Simulation summary

* Si (Fd-3m), cleavage through a sheet of S on Si sites in the (111) plane, 1.95 S per nm² or 1 per 4 primitive cells of the plane, neutral cell, cut between atomic planes 2.36 Å apart: r2SCAN+rVV10 on r2SCAN geometries (remark: not checked against measurements) change in the rigid work of separation per S atom (from the pure crystal's) -0.51 eV, peak traction (in rigid separation, estimated at r2SCAN's peak opening) 23.3 GPa, relative change in the peak traction (from the pure crystal's, estimated at r2SCAN's peak opening) 2.4 %